(001)-oriented Ti$_{3}$CN$_{2}$ surface [No. 139]; DFT (r2SCAN); WF 2.9 eV
ZnTa2O6 [P-31m]; NEVPT2; Ni²⁺ ³A_2 → ³T_2 transition energy 0.68 eV; Ni²⁺ ³A_2 → ³T_1(F) transition energy 1.17 eV; Ni(II) ³T1(P) d–d band energy 2.91 eV